{"formula": "NbMnAs", "sg": "P-62m", "xc": "r2SCAN", "remark": "the magnetic order is undecided", "maximum atomic magnetic moment μ_max [μB]": 3.15, "saturation magnetization [T]": 0.23, "magnitude of the spin polarisation of the Fermi-level density of states [%]": 23, "E(lowest non-FM order) − E(FM) [meV per magnetic atom]": -195}
{"formula": "Cs3Fe4(PO4)4", "sg": "P1", "xc": "r2SCAN", "remark": "the magnetic order is undecided", "maximum atomic magnetic moment μ_max [μB]": 3.46, "saturation magnetization [T]": 0.43, "magnitude of the spin polarisation of the Fermi-level density of states [%]": 100}
{"formula": "CaOs2O6", "sg": "R32", "xc": "r2SCAN", "maximum atomic magnetic moment μ_max [μB]": 0.98, "saturation magnetization [T]": 0.00}
{"formula": "Cs2KAg3P2", "sg": "R-3m", "xc": "r2SCAN+rVV10", "magnetization M [μB/atom]": 0.00}
{"formula": "MgCuAs", "sg": "P4/nmm", "xc": "the RPA on formation and cohesion (on PBEsol's orbitals)", "RPA cohesive energy [eV per atom]": 2.92}
{"formula": "Li2MnHfF8", "sg": "I-4", "xc": "r2SCAN+U", "E_form [eV per atom]": -3.54}
{"formula": "Rb4RhO4", "sg": "I4/m", "xc": "r2SCAN", "density [g/cm^3]": 4.49, "decomposition energy ΔEd (compound minus competing phases) [meV/atom]": -69, "cohesive energy (E_coh) [eV per atom]": 3.47}
{"formula": "ScTiFe3Al", "sg": "P6_3mc", "xc": "r2SCAN", "mean atomic volume [A^3/atom]": 14.4}
{"formula": "CsGaO2", "sg": "I-42d", "xc": "r2SCAN", "density [g/cm^3]": 5.48, "decomposition energy ΔEd (compound minus competing phases) [meV/atom]": 12, "cohesive energy (E_coh) [eV per atom]": 4.28}
{"formula": "Ba2BiO4", "sg": "C2/m", "case": "non-spin-polarized", "xc": "r2SCAN", "density [g/cm^3]": 7.05, "cohesive energy (E_coh) [eV per atom]": 4.77}
{"formula": "La10Pb3I4", "sg": "P31m", "xc": "r2SCAN", "E_form [eV per atom]": -0.92}
{"formula": "SrCaZnN2", "sg": "I4mm", "xc": "r2SCAN", "E_form [eV per atom]": -0.76}
{"formula": "BaNbO(IO3)5", "sg": "Cc", "xc": "r2SCAN+rVV10", "density [g/cm^3]": 5.32, "decomposition energy ΔEd (compound minus competing phases) [meV/atom]": -12, "cohesive energy (E_coh) [eV per atom]": 3.75}
{"formula": "MgTe2", "sg": "Pnnm", "xc": "r2SCAN", "magnetization M [μB/atom]": 0.00}
{"formula": "Fe6Zn2C", "sg": "Fm-3m", "xc": "r2SCAN", "bulk modulus [GPa]": 164}
{"formula": "FeSc3O6", "sg": "Amm2", "xc": "r2SCAN", "magnetization M [μB/atom]": 0.00}
{"formula": "LiGaSnF6", "sg": "Cm", "xc": "r2SCAN", "mean atomic volume [A^3/atom]": 13.5}
{"formula": "Mn3Sb2Te2", "sg": "C2/m", "xc": "PBE", "mean atomic volume [A^3/atom]": 22.7}
{"formula": "Ba2CuGaS4", "sg": "Fddd", "xc": "PBE", "mean atomic volume [A^3/atom]": 25.1}
{"formula": "Cs2AgCuF6", "sg": "Fm-3m", "xc": "HSE06", "magnetization M [μB/atom]": 0.00}
{"formula": "Cs2NaYCl6", "sg": "Fm-3m", "xc": "HSE06", "theoretical Eg (direct) [eV]": 6.56, "density [g/cm^3]": 3.07, "decomposition energy ΔEd (compound minus competing phases) [meV/atom]": -21}
{"formula": "Ca5Mn4O10", "sg": "C2", "case": "gap: HSE06, wavelength: 589, thickness: 500", "xc": "r2SCAN+U", "theoretical EP at the smallest direct gap [eV]": 0.07}
{"formula": "YPb", "sg": "I4_1/amd", "xc": "the RPA on formation and cohesion (on PBEsol's orbitals)", "energy of formation from the elements within the RPA [eV per atom]": -0.63, "RPA cohesive energy [eV per atom]": 4.05}
{"formula": "TlMoCl6", "sg": "Cm", "xc": "HSE06", "mean atomic volume [A^3/atom]": 32.1}